Task: estimate the HSE06 result for hexagonal Mn₆Co₆WGe₅ [P-62m, no. 189] (well-separated dopants).
Answer: DOS within ~0.4 eV of E_F 0.302 states/eV per atom, spin polarisation in the vicinity of the Fermi level -25.51 % and largest single-site spin moment (m_max) 3.700 μ_B

Q: What does PBEsol give for Sc substituting for Nb in Zr2Nb3Fe [R-3m] (16.7% Sc)?
A: The DOS within ~0.4 eV of E_F is 0.934 states/eV per atom.

Q: What does r²SCAN give for a neutral Ar interstitial in SrCu3O4 [P4/mmm] (32-atom cell) (remark: doubtful: the cells may be in different spin or electronic states, so their differences needn't come from the stated change)?
A: The DOS within ~0.4 eV of E_F is 0.124 states/eV per atom, the spin polarisation in the vicinity of the Fermi level is 53.80 %, the M_tot per cell is 3.922 μ_B and the largest single-site spin moment (m_max) is 0.641 μ_B.

Q: What does rVV10 give for a neutral Te vacancy (site 3 of 4) in Hf4ZrSe6Te4 [P3m1] (45-atom cell)?
A: The DOS within ~0.4 eV of E_F is 0.333 states/eV per atom.

Q: What does r²SCAN give for TaRhCu4 [F-43m]?
A: The DOS within ~0.4 eV of E_F is 0.384 states/eV per atom, the Hill-averaged shear modulus G_H is 88.43 GPa, the aggregate Young's modulus Y (VRH) is 233.5 GPa, the elastic stiffness c11 is 354.9 GPa, the elastic stiffness c12 is 147.6 GPa and the elastic stiffness c44 is 79.52 GPa.

Q: What does HSE06 give for MgSc3Ni8 [Cm]?
A: The DOS within ~0.4 eV of E_F is 0.502 states/eV per atom.

Task: estimate the vdW-DF2 result for a Ga-for-Zn substitution in monoclinic SrZnSn₂ [P2₁/m, no. 11] (x_Ga = 12.5%).
Answer: DOS within ~0.4 eV of E_F 0.282 states/eV per atom

Q: What does HSE06 give for hexagonal ordered BaZnGe₀.₅Sn₀.₅ [P-6m2, no. 187]?
A: The DOS within ~0.4 eV of E_F is 0.204 states/eV per atom.

Q: What does HISS+SOC give for triclinic Ti₂Ta₂C₃ [P-1, no. 2]?
A: The DOS within ~0.4 eV of E_F is 0.242 states/eV per atom.

Q: What does HSE06 give for neutral H in an interstitial position in orthorhombic Ta₃MoSi₂ [Fmm2, no. 42] (supercell size: 36 atoms)?
A: The DOS within ~0.4 eV of E_F is 0.502 states/eV per atom.

Task: estimate the AM05 result for cubic V₃Mo₅ [Im-3m, no. 229].
Answer: DOS within ~0.4 eV of E_F 0.677 states/eV per atom

Q: What does r²SCAN give for Pt2AuZn [P4/mmm]?
A: The DOS within ~0.4 eV of E_F is 0.376 states/eV per atom.

Task: estimate the PBEsol result for orthorhombic ScSi [Pnma, no. 62].
Answer: DOS within ~0.4 eV of E_F 0.513 states/eV per atom

Q: What does HSEsol give for neutral antisite Ta on the Nb sublattice (site 3 of 4) in monoclinic ordered Ta₀.₅Nb₀.₅As₀.₁₂₅P₀.₈₇₅ [Cm, no. 8] (supercell size: 32 atoms)?
A: The DOS within ~0.4 eV of E_F is 0.129 states/eV per atom.

Task: estimate the r2SCAN+SOC result for Sc5Si3 [P63/mcm].
Answer: DOS within ~0.4 eV of E_F 0.602 states/eV per atom

Task: estimate the PBEsol result for triclinic Cu₅SbAs₂Se₈ [P1, no. 1] (well-separated dopants).
Answer: DOS within ~0.4 eV of E_F 0.443 states/eV per atom and binding energy E_b of the defect pair (negative for attraction) -0.758 eV

Task: estimate the r²SCAN result for an Au-for-Cu substitution in cubic ZrNiCuAl [F-43m, no. 216] (1 in every 8 substituted).
Answer: DOS within ~0.4 eV of E_F 0.451 states/eV per atom

Q: What does PBEsol give for Ti6Co7 [R-3m]?
A: The DOS within ~0.4 eV of E_F is 1.339 states/eV per atom, the spin polarisation in the vicinity of the Fermi level is -7.06 %, the Hill-averaged shear modulus G_H is 83.89 GPa, the aggregate Young's modulus Y (VRH) is 220.0 GPa, the elastic stiffness c11 is 333.6 GPa and the elastic stiffness c12 is 121.6 GPa.

Q: What does rev-vdW-DF2 give for neutral antisite Se on the Te sublattice (site 2 of 3) in trigonal ordered TaPtSe₂.₅Te₁.₅ [P3m1, no. 156] (supercell size: 36 atoms)?
A: The DOS within ~0.4 eV of E_F is 0.413 states/eV per atom.

Q: What does r2SCAN+D3(BJ)-ATM+SOC give for a Ga-for-In substitution in cubic Zr₆AgIn [Pm-3, no. 200] (1 in every 4 substituted)?
A: The DOS within ~0.4 eV of E_F is 0.910 states/eV per atom.

Q: What does BEEF-vdW give for Ca substituting for Sr in KSr2Nb3O9 [P-3m1] (1 in 4)?
A: The DOS within ~0.4 eV of E_F is 0.224 states/eV per atom.

Task: estimate the HSE06 result for tetragonal MnAl [P4/mmm, no. 123].
Answer: DOS within ~0.4 eV of E_F 0.443 states/eV per atom, spin polarisation in the vicinity of the Fermi level -44.95 % and largest single-site spin moment (m_max) 3.507 μ_B
In the lab, MnAl (τ, P4/mmm) shows an ordered moment of 1.94 μB (for Mn).

Q: What does r²SCAN give for an Ir-for-Rh substitution in tetragonal ScRh₂Ni [P4/mmm, no. 123] (1 in every 16 substituted)?
A: The DOS within ~0.4 eV of E_F is 0.982 states/eV per atom.

Task: estimate the r²SCAN result for neutral O in an interstitial position in monoclinic TiTa₅W₆ [C2/m, no. 12] (supercell size: 24 atoms).
Answer: DOS within ~0.4 eV of E_F 0.639 states/eV per atom

Q: What does r2SCAN+SOC give for a Cd-for-Al substitution (9-fold site) in tetragonal PdAl₅ [I4/mcm, no. 140] (1 in every 40 substituted)?
A: The DOS within ~0.4 eV of E_F is 0.263 states/eV per atom.

Task: estimate the PBEsol result for a neutral Ge vacancy (next to 10 Co) in Co6NiGe4 [P3m1] (33-atom cell).
Answer: DOS within ~0.4 eV of E_F 1.116 states/eV per atom, spin polarisation in the vicinity of the Fermi level -37.58 %, M_tot per cell 13.66 μ_B and largest single-site spin moment (m_max) 1.331 μ_B

Q: What does rev-vdW-DF2 give for a neutral B vacancy in Ba3Rh7B2 [C2/m] (36-atom cell)?
A: The DOS within ~0.4 eV of E_F is 1.073 states/eV per atom.

Task: estimate the AM05 result for Nb24Te7Br [Cmmm] (far pair).
Answer: DOS within ~0.4 eV of E_F 0.565 states/eV per atom

Task: estimate the PBEsol result for monoclinic ordered LaPdAl₁.₅Ga₀.₅Ge [C2, no. 5] (remark: doubtful: it relaxed to a cell whose proportions differ from the given one's by over 8%).
Answer: DOS within ~0.4 eV of E_F 0.269 states/eV per atom and enthalpy of mixing ΔH_mix from the Imm2 end members LaPdGa₂Ge and LaPdAl₂Ge 10.22 meV atom⁻¹

Task: estimate the r2SCAN+SOC result for a neutral Sc vacancy in Sc2HfS4 [Cmmm] (28-atom cell).
Answer: DOS within ~0.4 eV of E_F 0.340 states/eV per atom

Task: estimate the HSE06 result for a Cd-for-Ga substitution (site 1 of 2) in triclinic GaAl₂N₂As [P1, no. 1] (1 in every 8 substituted) (remark: doubtful: the cell isn't fully relaxed).
Answer: DOS within ~0.4 eV of E_F 0.043 states/eV per atom

Task: estimate the HISS result for a Ge-for-Al substitution (next to 6 Rh and 2 Ru) in orthorhombic RuRh₅Al₆ [Immm, no. 71] (1 in every 12 substituted) (remark: doubtful).
Answer: DOS within ~0.4 eV of E_F 0.140 states/eV per atom